First-principles data

compound; system; method; remark; length of its Hf-O bond to the surface (before the kick) [Å]; mean length of its Hf-F bonds to the surface (before the kick) [Å]; Hf-F bond length within the group (before the kick) [Å]; total Bader charge of the group (before the kick) [e]; Bader charge of the kicked Hf (before the kick) [e]; mean Bader charge of the F bonded to it (before the kick) [e]
initially bare amorphous HfO2, with O replaced by 2 F at 7.5 per nm²; recoil ejection of HfF from the surface, collective outward-normal kick to HfF, 1 Hf-O and 5 Hf-F surface bonds, Hf 2.21 Å below the highest atom, 1.19 nm² cell, 0 K; r2SCAN; a learned potential made the glass; 2.10; 2.12; 1.88; 2.15; 2.80; -0.74